PBE0-D3(BJ)//ωB97X-D3(BJ) predicts that gas-phase TaFCl4 fragmenting into TaCl4 and atomic fluorine (remark: not checked against measurements) has a BDE at 0 K of 5.24 eV.
DFT (LDA) gives AlN (wurtzite), Sc content 50% of all cation sites, adjacent basal planes filled in turn by Sc (stress-free, Al24Sc24N48 cell) (remark: the same calculation in r2SCAN+rVV10 missed its lab check) an ε∞ (E ⊥ c) of 5.86 and an out-of-plane optical dielectric constant (parallel to c) of 5.85.